Compound, Space group, Case, Method, Remark, Result
Ga₂MgSc₂, "P4/mbm, No. 127", -, AM05, -, density of states within about 0.2 eV of the Fermi energy 0.699 states/eV per atom
Li₂O₆WZr, "R3, No. 146", ε_biax = -3% in the (0001) plane, GGA-PBE, doubtful, effective mass of electrons 1.72 m₀
Hf2Zr2CN2, R3m, +0.75% biaxial strain in the (0001) plane, GGA-PBEsol, -, density of states within about 0.2 eV of the Fermi energy 0.428 states/eV per atom; total energy per atom referenced to zero strain 1.900 meV atom⁻¹; mean in-plane stress (negative in compression) 2.996 GPa
LiNaNb₂O₆, "R3, No. 146", uniaxially strained by -1% along [0001], GGA-PBEsol, -, volume 11.3 Å3/atom
Sr2RuSnO6, C2/m, -, SevenNet-l3i5 (machine-learned potential), without LO-TO splitting, highest phonon wavenumber at q = 0 (without LO–TO splitting) 692 cm⁻¹
ZrAg2, I4/mmm, -, GGA-PBE, -, formation energy -0.06 eV/atom
ordered Mg₀.₃₇₅Zn₀.₆₂₅Te, "Pmm2, No. 25", "Pmm2 chemical order, 54% hetero-pairs", GGA-PBEsol, -, effective mass of electrons 0.11 m₀
CrNbS₄, "Cmmm, No. 65", spin-unpolarized, r²SCAN, doubtful: it includes the strain energy of another functional's geometry, energy relative to the FM-initialized state 1208 meV per Cr atom